{"formula": "PdAu5Cd(1 1 2) slab", "sg": "Cm", "xc": "r²SCAN", "remark": "on the second side of (112), nearest to Pd", "energy barrier for H2 dissociation from the molecularly adsorbed state (r²SCAN) [eV]": 0.37, "E_ads(dissociated H2, adjacent fragments, r2SCAN) [eV]": -0.06}